Ti5Sb3 (#62)
functional: r2SCAN+rVV10
remark: the magnetic order is undecided
maximum on-site magnetic moment: 0.31 μB
volume magnetization μ0M: 0.00 T
Fermi-level spin polarization magnitude: 0.00 %

Nb3N2 (R-3c), (11-20) surface
functional: r²SCAN
WF: 3.42 eV

Ti11IrB24 (R-3m), dilute Ir solute
functional: r²SCAN
dopant solution energy: 1.87 eV
dopant solution energy at the solubility limit: 2.41 eV
ΔV per solute atom: 1.0 Å3
binding energy of the impurity-vacancy pair: 1.08 eV

MgAl2GeN4 (#31), elements: metals
functional: r²SCAN
lowest energy change on exchanging the positions of two dissimilar atoms: 0.47 eV